DFT results

| Crystal | System | Theory | Remark | Result |
|---|---|---|---|---|
| amorphous multicomponent oxide with In, Ga and Zn cations in a mole ratio of 1:4:1 | In atom (bonded to 6 O at 2.01 to 2.39 Å), defect-free, quenched sample 1 | LAK on r2SCAN geometries | such values missed their lab check, which had only other elements; a learned potential made the glass | quadrupole coupling C_Q of ¹¹⁵In -325 MHz |
| amorphous multicomponent oxide with In, Ga and Zn cations in a mole ratio of 3:1:2 | In atom (with a share of the trapped electrons; neighbours O at 2.09, 2.17, 2.31, 2.42 and 2.45 Å; nearest metal In at 3.03 Å; 1.65 Å from the defect) at an O vacancy (charge 0; the missing O was bonded to 2 In and 1 Ga; nearest metals In at 1.5 Å, In at 1.6 Å, Ga at 2.9 Å, Ga at 3.1 Å and In at 3.4 Å) | LAK on r2SCAN geometries | such values missed their lab check, which had only other elements; a learned potential made the glass; it may ionize in a larger cell; includes a lasting rearrangement of the glass; the sign means little, as η is near 1 | quadrupole coupling C_Q of ¹¹⁵In -236 MHz; field-gradient asymmetry η 0.93 |
| non-crystalline In-Zn oxide of metal composition In:Zn = 2:1 | In atom (bonded to 5 O; 2.07 Å from the defect) at an O vacancy (charge +2; the missing O was bonded to 3 In and 1 Zn; nearest metals In at 2.1 Å, In at 2.2 Å, Zn at 2.3 Å, In at 2.7 Å and Zn at 3.2 Å) | r2SCAN | such values missed their lab check, which had only other elements; a learned potential made the glass; includes a lasting rearrangement of the glass; the sign means little, as η is near 1 | quadrupole coupling C_Q of ¹¹⁵In -325 MHz; field-gradient asymmetry η 0.96 |
| In₂O₃ with an amorphous structure | In atom (bonded to 5 O; 3.40 Å from the defect) at an O vacancy (charge 0; the missing O was bonded to 3 In; nearest metals In at 1.8 Å, In at 1.8 Å, In at 2.5 Å, In at 3.4 Å and In at 3.7 Å) | LAK on r2SCAN geometries | such values missed their lab check, which had only other elements; a learned potential made the glass | quadrupole coupling C_Q of ¹¹⁵In -258 MHz |